Calculated properties

Calculations on the insertion channel of the gas-phase SiHCl + RhH(CO)4 reaction leading to Rh(SiH2Cl)(CO)4 with r2SCAN-D4//ωB97X-D3(BJ) (remark: the same calculation in ωB97M-V missed its lab check on activation energies) yield an activation enthalpy at 298 K (from separated reactants, singlet path) of -53.5 kJ/mol. With r2SCAN+rVV10, we obtain for one NO molecule on free-standing graphene with a six-atom hole (one ring) (dissociated and chemisorbed) (remark: one such state, which may not be the lowest; the spin state depends on the k-mesh) a net spin moment of 0.00 μB, a size of the largest atomic moment that opposes the main one (in its PAW sphere) of 0.56 μB and a size of the largest atomic moment (in its PAW sphere) of 0.57 μB. With PBEsol ΔSCF on r2SCAN geometries, we obtain for an O atom (bonded to 1 H at 0.98 Å, 1 Ti at 2.18 Å and 2 Zr at 2.32 to 2.50 Å; bonded to the added H; 2.0 Å into the amorphous ZrO2 from the electrode's outer plane) at interstitial H (2.0 Å into the amorphous ZrO2 from the electrode's outer plane) in a stack of TiN(001)–amorphous ZrO2–TiN(001) junction with O added at an areal density of 5.2 nm⁻² (remark: atoms' shifts narrowly missed their lab check; one small model of the interface) a core-level O 1s binding-energy shift (relative to the same atom without the defect) of 1.67 eV, an initial-state part of the O 1s shift (relative to the same atom without the defect) of 0.69 eV and a final-state (screening) part of the O 1s shift (relative to the same atom without the defect) of 0.98 eV. Calculations on interstitial hydrogen at an undissociated basal-plane screw dislocation in hexagonal GaN (space group P6_3mc) (Burgers vector 1/3⟨11-20⟩, line along ⟨11-20⟩, core structure: shuffle set, in the middle of a six-membered ring, one defect per 12.7 Å of line) with HSE06 on r2SCAN geometries (remark: the same calculation in r2SCAN missed its lab check in Si) yield a binding energy to the dislocation (positive if they attract, charge +1) of 1.58 eV and a binding energy to the dislocation (positive if they attract, charge -1) of 2.27 eV. With rev-vdW-DF2, we obtain for the reaction Ni(acac)* → Ni* + acac* on Al-terminated Ni2Al3(10-11) (acac: acetylacetonate) (remark: this method missed its lab check; the barrier may be too low, as DFT didn't follow the whole path; the barrier may be far too high, as the path may not begin at the reactant's lowest pose; an earlier saddle may be higher) an activation barrier from the adsorbed reactant of 0.95 eV. With r²SCAN, we obtain for an In atom (bonded to 6 O; 2.62 Å from the defect) at an O vacancy holding two H (charge +2; as one H on metal and a hydroxyl; the missing O was bonded to 3 In; nearest metals In at 2.0 Å, In at 2.1 Å, In at 2.3 Å, Zn at 3.4 Å and In at 3.6 Å) in amorphous In-Zn oxide (In:Zn = 5:1) (remark: not checked against measurements; a learned potential made the glass; without the cell's charged background, about 0.2 eV higher per unit of positive charge; with the core hole its sign may differ) an initial-state In 1s binding-energy shift (relative to its element's mean in the defect-free film) of -0.28 eV and an initial-state In 1s binding-energy shift (relative to the same atom without the defect) of 0.41 eV. Calculations on P21/c monoclinic HfO2 with cation-site Al (6.25%) and anion-site H (3.12%) (relaxed lattice parameters and positions (zero stress), one Hf30Al2O62H2 SQS, no configurational averaging) with LDA (remark: not checked against measurements) yield an energy relative to the polar Pca21 phase of -38.4 meV per formula unit. With PBEsol on HSE06 geometries, we obtain for an In-site vacancy paired with O-site N (VIn–NO) in monoclinic InGaZnO4 (space group P2/m) (Ga and Zn ordered in rows, charge -1, spin 1/2, on the In site with 6 O at a mean 2.19 Å and the O site with 1 Ga and 3 In at a mean 2.15 Å, about C1 symmetry, nucleus: O with 1 N at 1.35 Å, 1 Zn at 2.10 Å and 1 In at 2.31 Å, part of the defect, 1.35 Å from the atom with the most spin) (remark: this charge is never the stable one) an isotropic ¹⁷O hyperfine coupling a of -17.3 MHz, an axial ¹⁷O hyperfine coupling b (A∥ = a + 2b) of -46.1 MHz, a quadrupole coupling eQVzz/h of ¹⁷O of -10.5 MHz and a net spin on the atom (in its Voronoi cell) of 0.275 electrons. With HSE06 on r2SCAN geometries, we obtain for an H atom (neighbours In at 1.80 Å (which has 4 O); nearest O at 2.64 and 2.75 Å) at an O vacancy with one H 2.6 Å away (charge -1; as H on metal; the missing O was bonded to 2 In and 1 Ga; the metals nearest to the vacant site are Ga at 1.6 Å, In at 1.9 Å, In at 2.0 Å, Ga at 3.6 Å and In at 3.7 Å) in amorphous InGaO_x (In/Ga = 1/1) (remark: such values missed their lab check, which had only other elements; a learned potential made the glass; metals trap two of the electrons, and in HSE06 such forms are almost never as stable as charge +1) a quadrupole coupling C_Q of ²H of 0.048 MHz and a field-gradient asymmetry η of 0.01. Calculations on an O atom (neighbours Zn at 1.98 Å (which has 4 O), In at 2.18 Å (5 O), In at 2.23 Å (6 O), Zn at 2.24 Å (3 O); 3.2 Å from the defect) at an O vacancy (charge 0; the missing O was bonded to 3 Zn; nearest metals Zn at 1.5 Å, Zn at 1.7 Å, Zn at 1.7 Å, Zn at 2.9 Å and Zn at 3.2 Å) in amorphous InZnO_x (In/Zn = 1/2) with LAK on r2SCAN geometries (remark: such values missed their lab check; a learned potential made the glass) yield a quadrupole coupling C_Q of ¹⁷O of 2.05 MHz and a field-gradient asymmetry η of 0.42. With r2SCAN ΔSCF on r2SCAN+rVV10 geometries, we obtain for a Cl atom (bonded to 3 Co of the surface; one of 3 alike) of reacted PCl3 (split into P (on Co) and 3 × Cl (on Co)) on Co(0001) (clean surface) (surface coverage 1.19 nm⁻²) (remark: its lab check passed, but had no case like this; other products may be lower) a core-level Cl 2p3/2 binding energy (from the Fermi level, calibrated to one measured line) of 198.58 eV. With r2SCAN on HSE06 geometries, we obtain for a P-site vacancy paired with P-site Se (VP–SeP) in zinc-blende InP (space group F-43m) (charge +1, spin 1/2, about C1 symmetry, nucleus: Se with 4 In at 2.67 to 3.10 Å, part of the defect, 6.17 Å from the atom with the most spin) (remark: this charge is never the stable one) a net spin on the atom (in its Voronoi cell) of 0.017 electrons. With GGA-PBEsol, we obtain for Zn/Si co-doped rocksalt Al0.75Sc0.25N with 4.17% Zn and 4.17% Si on the cation sites (relaxed lattice parameters and positions (zero stress), one Al32Sc12Si2Zn2N48 SQS, no configurational averaging) (remark: not checked against measurements) a lattice constant a of 4.174 Å. Calculations on the Ir(C2H4)2* fragmentation step giving Ir(C2H4)* + C2H4* on an Ir(100) slab with rev-vdW-DF2 (remark: this method puts whole depositions too far uphill; a bond is so stretched that an adsorbate may be little more than its pieces) yield a reaction energy (each species adsorbed separately) of -0.24 eV. Calculations on HfS2 (P-3m1) with 11.1% of the Hf sites occupied by Re (1.7×10²¹ cm⁻³) (layered crystal in bulk form, neutral dopant superlattice, r2SCAN+rVV10 cell parameters of the undoped host, SOC excluded) with HSE06 on r2SCAN+rVV10 geometries (remark: not checked against measurements) yield a mean energy of the second-lowest minority-spin Re d level in the conduction band (above the valence band edge) of 3.62 eV, a bottom of the second-lowest minority-spin Re d level in the conduction band (above the valence band edge) of 3.62 eV, a top of the second-lowest minority-spin Re d level in the conduction band (above the valence band edge) of 3.63 eV, a filling of the second-lowest minority-spin Re d level in the conduction band of 0.0 % and a share on Re of the second-lowest minority-spin Re d level in the conduction band of 35 %. With r²SCAN, we obtain for an O interstitial paired with a H interstitial (O_i–H_i) in zinc-blende Si0.5Ge0.5 (space group F-43m) (atomically ordered alloy, net magnetization 1 μB/cell (q = 0), 0 μB/cell (q = -1)) (remark: one charge is never the lowest (negative U); from an extrapolated curve; such values missed their lab check) a relaxation energy (charge 0, from the geometry of charge -1) of 0.26 eV and a Huang Rhys factor (charge 0, from the geometry of charge -1) of 17. Calculations on a La-site vacancy paired with La-site Hf (VLa–HfLa) in hexagonal La2O3 (space group P-3m1) (charge -3, spin 1/2, about C1 symmetry, nucleus: La with 7 O at 2.33 to 2.75 Å, 6.8 Å from the atom with the most spin) with PBEsol on HSE06 geometries (remark: not fully relaxed; probably depends on the cell's size; the isotropic part lacks core polarization) yield an isotropic ¹³⁹La hyperfine coupling a of 15.0 MHz and an axial ¹³⁹La hyperfine coupling b (A∥ = a + 2b) of -0.29 MHz. Calculations on an O atom (neighbours In at 2.10 Å (which has 4 O), In at 2.11 Å (5 O), In at 2.17 Å (5 O); 1.89 Å from the defect) at an O vacancy (charge +2; the missing O was bonded to 2 In and 1 Zn; nearest metals In at 2.4 Å, Zn at 2.6 Å, In at 2.8 Å, In at 3.0 Å and In at 3.1 Å) in amorphous InZnO_x (In/Zn = 2/1) (1 eV broadening applied, energy calibrant: measured ZnO peak) with LAK with a full core hole on r2SCAN geometries (remark: not checked against measurements; a learned potential made the glass) yield a peak cross-section of the O K-edge absorption (1st of 3 peaks) of 1.23 Mb, a peak cross-section of the O K-edge absorption (2nd of 3 peaks) of 0.60 Mb and a peak cross-section of the O K-edge absorption (3rd of 3 peaks) of 0.51 Mb. With r2SCAN ΔSCF, we obtain for an O atom (neighbours Ga at 1.86 Å (which has 4 O), Ga at 1.91 Å (4 O), Ga at 2.06 Å (5 O); 1.6 Å from the defect) at an O vacancy (charge +2; the missing O was bonded to 2 Ga and 1 Zn; nearest metals Ga at 2.0 Å, Ga at 2.1 Å, Zn at 2.5 Å, Ga at 3.6 Å and Zn at 3.7 Å) in amorphous Ga-Zn oxide (Ga:Zn = 5:1) (remark: not checked against measurements; a learned potential made the glass; without the cell's charged background, about 0.2 eV higher per unit of positive charge) a core-level O 1s binding-energy shift (relative to its element's mean in the defect-free film) of 0.74 eV. Calculations on an F atom (in F5Mo; bonded to Mo, and to In of the surface) of reacted MoF6 (split into F5MoO (with O from the slab, on In) and F (on In)) on hydroxylated bixbyite In2O3(111) surface with 3.4 bridging OH groups per nm² (surface coverage 0.56 nm⁻²) with r2SCAN ΔSCF on r2SCAN+rVV10 geometries (remark: its lab check passed, but had no case like this; other products may be lower) yield a core-level F 1s binding energy (from the vacuum level of the adsorbate-free surface, calibrated to one measured line) of 689.26 eV. Calculations on an O atom (of a hydroxyl; neighbours Ga at 1.91 Å (which has 4 O), In at 2.25 Å (5 O), Zn at 2.45 Å (5 O); H at 0.982 Å; 0.98 Å from the defect) at interstitial H (charge +1; as a hydroxyl; nearest metals Ga at 2.5 Å, In at 2.7 Å, In at 2.9 Å, Zn at 3.1 Å and Ga at 3.1 Å) in amorphous In-Ga-Zn-O (In:Ga:Zn = 2:3:1) (1 eV broadening applied, energy calibrant: measured ZnO peak) with r2SCAN with half a core hole (remark: not checked against measurements; a learned potential made the glass) yield a peak cross-section of the O K-edge absorption (the only peak) of 1.46 Mb. Calculations on the reaction Si-O + NH3 → Si-NH2 + H-O of one molecule with one Si-O bond in glassy CaMgSi2O6 (at one 1.62 Å bond picked for a low transition state, with the attacked Si bonded to 4 O, and the leaving O to 1 Si, 2 Mg and 1 Ca at angles of 77°, 96° and 147° to the bond) with r2SCAN+rVV10 (remark: not checked against measurements; a learned potential made the glass; other bonds change too; the search is unsure in glasses with a metal) yield an energy of the molecule beside the bond before it reacts (relative to the free gas and the empty glass) of -0.49 eV. Calculations on adsorbed HCl on Rh(211) with preadsorbed Cl at 5.6 atoms/nm² (slab area 1.07 × 10⁻¹⁴ cm² per cell) with rev-vdW-DF2 yield a shortest bond from adsorbate Cl to surface Rh of 2.52 Å and a Cl-H bond length within the adsorbate of 1.33 Å. With rev-vdW-DF2, we obtain for the band of the antisymmetric C-H stretch of CH3 bonded to Si (2 modes per cell) at the reacting site before the step F* + SiMe3* → SiMe3F (earlier: SiMe3F dissociates at its bond to F) on Mo(110) (clean) (computational cell 1.1 nm² in area) a mean length of the stretching bonds of 1.102 Å.